{"formula": "wurtzite GaN", "sg": "P6_3mc", "case": "(Cd(Ga) + F(N)) complex, charge 0, spin 1/2, about C1 symmetry, nucleus: Ga with 4 N at 1.93 to 1.96 Å, 3.12 Å from the atom with the most spin", "xc": "r²SCAN on HSE06 geometries", "remark": "this charge is never the stable one", "C_Q(⁶⁹Ga) [MHz]": 2.97, "site spin magnetisation (Voronoi-cell integration) [electrons]": 0.011}
{"formula": "β-Ga2O3", "sg": "C2/m", "case": "(Ca(Ga) + Ge(Ga)) complex, charge +1, spin 1/2, on the Ga site with 4 O at a mean 1.84 Å and the Ga site with 6 O at a mean 2.00 Å, about C1 symmetry, nucleus: Ga with 6 O at 1.94 to 2.09 Å, 4.4 Å from the atom with the most spin", "xc": "HSE06 hybrid DFT", "C_Q(⁶⁹Ga) [MHz]": 12.3, "EFG asymmetry parameter η": 0.28, "site spin magnetisation (Voronoi-cell integration) [electrons]": 0.000, "d contribution to the site's PAW-sphere spin magnetisation [electrons]": 0.001}